Calculated properties

## NbP in I41md, free-standing 1.71 nm diameter [100] nanowire, 48 atoms per repeat, as Nb24P24
PBEsol on rescaled r2SCAN geometries results
remark: this method missed its lab check on elements' work functions
electron work function: 4.19 eV

## (101) surface of α-cristobalite SiO₂ with a single-silanol density of 4.9 nm⁻², C atom (in C3H9O4Si; bonded to 3 H and O; one of 2 alike) of the adsorbed product of the step O-SiMe2(OMe)* + O3 → O-SiMe(OMe)(OOOMe)* (earlier: SiMe2(OMe)2 binds at O-H and loses OMe as MeOH), adsorbate coverage of 0.61 per nm²
HSE06 ΔSCF on r2SCAN+rVV10 geometries results
remark: not checked against measurements; the product may have lower forms
core-level C 1s binding-energy shift (relative to C bonded to 3 H and O in gaseous SiMe2(OMe)2): 0.09 eV